{"formula": "Rb4LiCe3Se8", "sg": "R-3m", "xc": "r²SCAN+rVV10", "local magnetic moment on Ce [μB]": 0.42}
{"formula": "LaScZnGa", "sg": "F-43m", "xc": "DFT-r2SCAN", "intraband plasma frequency [eV]": 3.51, "√⟨v_F²⟩ [×10⁵ m/s]": 3.75, "resistivity–mean free path product (ρλ) [×10⁻¹⁶ Ω m²]": 16.8}
{"formula": "CuCdNp2O8", "sg": "Cmmm", "xc": "DFT-r2SCAN", "E_form [eV atom⁻¹]": -2.32}
{"formula": "La2FeGeO6", "sg": "P-1", "xc": "r²SCAN+U shifted to the HSE06 gap", "photon energy at which the direct absorption coefficient reaches 1 μm⁻¹ [eV]": 4.10, "calculated absorption onset relative to the band gap [eV]": 0.53, "photon energy at which the direct absorption coefficient reaches 10 μm⁻¹ [eV]": 5.16, "direct optical absorption coefficient α at λ = 589 nm [per μm]": 0.00, "photovoltaic efficiency limit of a 0.5 μm film from direct optical transitions [%]": 0.1}
{"formula": "LaNiRhSnP", "sg": "P4/nmm", "xc": "DFT-r2SCAN", "La 5d electron count per atom (filled states)": 2.2, "EF-referenced center of mass of the occupied La 5d partial DOS [eV]": -2.80, "La 4f electron count per atom (filled states)": 0.2, "EF-referenced center of mass of the occupied La 4f partial DOS [eV]": -1.92, "Ni 3d electron count per atom (filled states)": 8.9, "EF-referenced center of mass of the occupied Ni 3d partial DOS [eV]": -1.83}
{"formula": "MgCoRhGe", "sg": "F-43m", "xc": "DFT-r2SCAN", "Bader volume averaged over Mg sites [Å³]": 4.8, "Bader volume averaged over Co sites [Å³]": 13.8, "Bader volume averaged over Rh sites [Å³]": 19.4, "Bader volume averaged over Ge sites [Å³]": 15.1}
{"formula": "BaLaCuSeS2", "sg": "Cmcm", "xc": "r²SCAN+rVV10", "energy offset between the first and second valence bands [eV]": 0.02}
{"formula": "Ge2SiF8", "sg": "C2/m", "xc": "r²SCAN+rVV10", "calculated band gap [eV]": 5.31}
{"formula": "Tl3PrY2Se6", "sg": "C2/m", "xc": "r²SCAN+rVV10", "electron density-of-states effective mass [mₑ]": 2.8, "NC (300 K) [per cm³]": 1.2e+20, "CB1–CB2 separation [eV]": 0.05, "mh [mₑ]": 0.29, "hole density-of-states effective mass [mₑ]": 0.30, "effective density of states for holes at T = 300 K [per cm³]": 4.2e+18}
{"formula": "Cr5Rh6Ga", "sg": "Immm", "xc": "DFT-r2SCAN", "resistivity–mean free path product along the worst axis [×10⁻¹⁶ Ω m²]": 19.8}
{"formula": "zinc tellurite", "sg": "Pnma", "xc": "DFT-r2SCAN", "E_form [eV atom⁻¹]": -1.25, "experiment": "ZnTeO3 (Pbca): formation enthalpy -717.4 kJ/mol, or -1.487 eV/atom (crystalline)"}
{"formula": "SrB4O6F2", "sg": "P-1", "xc": "DFT-r2SCAN", "mean atoms-in-molecules (AIM) charge on Sr [e]": 1.73, "mean atoms-in-molecules (AIM) charge on B [e]": 2.45, "mean atoms-in-molecules (AIM) charge on O [e]": -1.63, "mean atoms-in-molecules (AIM) charge on F [e]": -0.86}
{"formula": "Rb3Tm3NpS8", "sg": "R-3m", "xc": "r²SCAN+rVV10", "mh* (ab plane) [mₑ]": 1.6, "hole effective mass along c [mₑ]": 23}
{"formula": "Sr4AsBr5", "sg": "C2/m", "xc": "r²SCAN+rVV10", "E above hull [meV atom⁻¹]": 20, "cohesion energy [eV atom⁻¹]": 4.00, "calculated density [g/cc]": 3.87}
{"formula": "Ba3Zn2Ga3", "sg": "C2/m", "xc": "DFT-r2SCAN", "elastic stiffness C11 [GPa]": 55.1, "elastic stiffness C12 [GPa]": 18.2, "elastic stiffness C13 [GPa]": 19.0, "elastic stiffness C22 [GPa]": 83.3, "elastic stiffness C23 [GPa]": 13.8, "elastic stiffness C33 [GPa]": 49.8}
{"formula": "Ba8Fe8O21", "sg": "P1", "xc": "DFT-HSE06", "calculated band gap [eV]": 1.37}
{"formula": "La2Ru2In", "sg": "Immm", "xc": "DFT-r2SCAN", "resistivity–mean free path product along the worst axis [×10⁻¹⁶ Ω m²]": 18.9}
{"formula": "Pd12Cu6Ga", "sg": "R-3", "xc": "DFT-r2SCAN", "density of states at the Fermi energy [per eV per atom]": 0.65}
{"formula": "Sr2CuO2Br", "sg": "R-3m", "xc": "r²SCAN shifted to the HSE06 gap", "long-wavelength index of refraction": 1.84, "high-frequency dielectric constant": 3.37, "refractive index n (λ = 589 nm)": 1.88, "long-wavelength refractive-index anisotropy": 0.053, "589 nm birefringence": 0.068, "reciprocal dispersive power": 24}
{"formula": "ScPd2Zn", "sg": "I4/mmm", "xc": "DFT-r2SCAN", "intraband plasma frequency [eV]": 4.95, "√⟨v_F²⟩ [×10⁵ m/s]": 6.28, "resistivity–mean free path product (ρλ) [×10⁻¹⁶ Ω m²]": 13.2, "min. plasma freq. [eV]": 3.60, "plasma frequency along the direction where it is highest [eV]": 6.89, "figure of merit ρλ along the optimal transport axis [×10⁻¹⁶ Ω m²]": 6.61}
{"formula": "Au4GaSb", "sg": "P-1", "xc": "DFT-r2SCAN", "mean atoms-in-molecules (AIM) charge on Au [e]": -0.35, "mean atoms-in-molecules (AIM) charge on Ga [e]": 0.74, "mean atoms-in-molecules (AIM) charge on Sb [e]": 0.65}
{"formula": "KGa3Cl8", "sg": "C2/m", "xc": "r²SCAN+rVV10", "centroid of the occupied Cl 3p PDOS (E_VBM = 0) [eV]": -1.92}
{"formula": "Zr3Ru2IrGa3", "sg": "P-62m", "xc": "DFT-r2SCAN", "reflectivity for light of wavelength 450 nm [%]": 54, "reflectivity for light of wavelength 550 nm [%]": 50, "reflectivity for light of wavelength 633 nm [%]": 45, "reflectivity for light of wavelength 650 nm [%]": 44}
{"formula": "Y6NiBi2", "sg": "P-62m", "xc": "r²SCAN+rVV10", "magnitude of CQ(Bi) [MHz]": 94.1, "highest NQR transition frequency for Bi [MHz]": 15.7}